DFT results

Within PET-MAD-S 1.6 (machine-learned potential), NbTiCN (P4/mmm) is found to have a bulk modulus B<sub>0</sub> of 253 GPa.
ZnAu<sub>5</sub> (R32) was studied in PET-OMat-S (machine-learned potential), where its bulk modulus B<sub>0</sub> equals 124 GPa.
Within PET-MAD-S 1.6 (machine-learned potential), InRu<sub>2</sub>Ti (P4/mmm) is found to have a bulk modulus B<sub>0</sub> of 172 GPa.
Within GFN1-xTB (tight binding), GaP (at 4 GPa) is found to have a bulk modulus B<sub>0</sub> of 88 GPa. As measured, GaP (cubic, F-43m) at ambient pressure has a bulk modulus of 89 GPa.